Computed values

Within r²SCAN on r²SCAN+rVV10 geometries, one HCl molecule in amorphous porous organosilicate (SiCOH) with a 2:3 molar ratio of methyl groups to silicon (Si27C18O45H54 structural model) (bottleneck of one cell, d(center–nearest atom) = 3.06 Å in the unperturbed host, guest–host d_min = 2.10 Å for H···H) (remark: not checked against measurements; the glass is a bond-switching model; a lower path may be missing; the top is approximate, as no saddle converged) is found to have a percolation barrier for permeation through the glass, measured from the free gas of -0.10 eV and an energy barrier for diffusion along the easiest path through the glass (highest point minus lowest-energy site) of 0.17 eV. O on N's site in GaAl7N8 (Cm) (an ordered alloy, on the 4b site with 3 Al + 1 Ga neighbours at a mean 1.90 Å) was studied in DD-RSH-CAM, where its distance between O and its nearest neighbor Al in the +1 charge state equals 1.92 Å, its O off-site displacement, q = +1 equals 0.03 Å, its distance between O and its nearest neighbor Al in the -1 charge state equals 1.75 Å and its O off-site displacement, q = -1 equals 0.82 Å. Within optB88-vdW//r²SCAN+rVV10, the reaction O-H* + WF6 → O-WF5* + HF on a-HfO2 (6.7 OH/nm²) (lateral cell area: 1.19 nm²) (remark: r2SCAN+rVV10 missed its lab check on barriers; a higher saddle may lie on the way; a lower path may exist; includes a rearrangement of the surface; one patch of a glass that a learned potential made) is found to have an activation barrier from the adsorbed state of 1.08 eV. Within transition-state theory on optB88-vdW//r²SCAN+rVV10, tetrakis(dimethylamido)hafnium adsorbed on a full inhibitor layer of butanethiol (bound by BuSH → C4H9S* + ½ H2; 5.6 per nm²) on pristine (100) surface of TiN (1.78 nm² periodic slab, gas held at 10 Pa) (remark: not checked against measurements; its electronic state is in doubt; the reference layer relaxed to a lower form; with estimated vibrations) is found to have a log10 of the equilibrium fractional coverage by the intact molecule at 250 °C, ignoring reactions of -9.0. substitutional N at the O site in amorphous Ga2O3 (O site originally coordinated by three Ga atoms at 1.86, 1.86 and 1.91 Å) was studied in HISS (remark: a learned potential made the glass; not checked against measurements, and a related check on crystals missed; one site in one model), where its energy of the oxygen vacancy filling reaction with half a molecule of N2 (defect charge 0 unfilled and -1 filled, Fermi level at the conduction band minimum, negative if favoured) equals -1.62 eV and its energy of the oxygen vacancy filling reaction with half a molecule of N2 (defect charge +2 unfilled and -1 filled, Fermi level at the conduction band minimum, negative if favoured) equals -5.25 eV. dissociative electron attachment to gas-phase BCl3(PH3) yielding Cl⁻ and BCl2(PH3) was studied in B2GP-PLYP-D3(BJ)//ωB97X-D3(BJ) (remark: not checked against measurements), where its reaction threshold energy from thermochemistry at 0 K equals 0.90 eV. MoO2Br2* + AlH3* → AlH3Br* + MoO2Br* on Mo(110) was studied in harmonic transition-state theory on r²SCAN+rVV10//rev-vdW-DF2 (remark: the same calculation in rev-vdW-DF2 missed its lab check on barriers; a bond is so stretched that an adsorbate may be little more than its pieces; the path may rise further; only an estimate, as no saddle converged), where its log10(k_rev/s⁻¹) at 300 °C, per site at unit coverages equals 4.8. P42/nmc tetragonal HfO2 containing 6.25% aluminum and 6.25% niobium on the metal sites (zero pressure, one Hf28Al2Nb2O64 SQS) was studied in DFT-PBEsol (remark: the same calculation in r2SCAN+rVV10 missed its lab check; the tetragonal cell is distorted, and is tetragonal only on average; the cell is held, and may deform if free), where its mean static dielectric constant at fixed strain equals 24.9, its lowest eigenvalue of the clamped static dielectric tensor equals 17.2, its median principal value of the static relative permittivity tensor, constant strain equals 27.2 and its highest principal component of the static clamped-strain permittivity equals 30.2. Within RPBE, S_Si at the (101) twin boundary in C54 TiSi2 (A = 0.80 nm² per solute, unit cell set with c > b > a) (remark: not checked against measurements) is found to have a lowest segregation energy, referenced to a substitutional site in bulk TiSi2 (negative values favour segregation) of 0.12 eV. An In atom (neighbours O at 2.02, 2.09, 2.21, 2.30, 2.32 and 2.34 Å; nearest metal Ga at 3.04 Å; 2.71 Å from the defect) at interstitial H (charge +1; as a hydroxyl; nearest metals In at 2.3 Å, In at 2.6 Å, In at 2.7 Å, In at 2.7 Å and Ga at 3.0 Å) in amorphous In-Ga-Zn-O (In:Ga:Zn = 2:2:1) was studied in r²SCAN ΔSCF (remark: not checked against measurements; a learned potential made the glass; includes a lasting rearrangement of the glass; without the cell's charged background, about 0.2 eV higher per unit of positive charge), where its ΔBE(In 3d) relative to the In mean in the defect-free film equals 0.08 eV. An O atom (neighbours Ga at 1.90 Å (which has 4 O), Zn at 1.90 Å (4 O), In at 2.10 Å (6 O), In at 2.47 Å (6 O)) in amorphous In-Ga-Zn oxide (In:Ga:Zn = 1:2:1) (defect-free, quenched sample 3, 1 eV broadening, energy scale calibrated to ZnO's measured peak) was studied in r²SCAN with half a core hole (remark: not checked against measurements; a learned potential made the glass), where its σ_peak (O K-edge absorption, 1st of 2 peaks) equals 1.06 Mb and its O K-edge XAS peak cross-section (peak 2 of 2) equals 1.23 Mb. Within LAK on r²SCAN geometries, an In atom (with a share of the trapped electrons; neighbours O at 2.08, 2.13 and 2.29 Å; nearest metal In at 3.08 Å; 1.74 Å from the defect) at an O vacancy (charge 0; the missing O was bonded to 2 In and 1 Ga; nearest metals In at 1.7 Å, In at 2.1 Å, Ga at 2.4 Å, Ga at 3.1 Å and Ga at 3.4 Å) in melt-quenched amorphous InGaZnO4 (quench rate 270 K/ps) (remark: such values missed their lab check, which had only other elements; a learned potential made the glass; the structure isn't a minimum in HSE06) is found to have a ¹¹⁵In quadrupole coupling C_Q (eQV_zz/h) of 258 MHz and an EFG asymmetry parameter η of 0.86.